Computed values

CrRh₃Ga₂ (No. 65) was studied in r2SCAN, where its bare plasma frequency ωpl equals 2.57 eV, its square root of the mean-square Fermi velocity equals 2.31 ×10⁵ m/s, its resistivity–mean free path product (ρλ) equals 19.6 ×10⁻¹⁶ Ω m², its lowest plasma frequency ωp equals 2.15 eV, its ωp,max equals 3.05 eV and its resistivity–mean free path product along the best axis equals 14.2 ×10⁻¹⁶ Ω m². Ge₂Se₃ (No. 166) was studied in r2SCAN+rVV10, where its bare plasma frequency ωpl equals 3.78 eV, its square root of the mean-square Fermi velocity equals 5.26 ×10⁵ m/s, its resistivity–mean free path product (ρλ) equals 20.0 ×10⁻¹⁶ Ω m², its lowest plasma frequency ωp equals 2.79 eV, its ωp,max equals 4.19 eV and its resistivity–mean free path product along the best axis equals 17.4 ×10⁻¹⁶ Ω m².